Simulation summary

With the study of a magnetic slab (r²SCAN+rVV10), we obtain for B2 FeCo (Pm-3m, cubic) (face: (1 1 0)) a surface moment enhancement Δm of the element with the largest magnetic moment of 0.05 μB.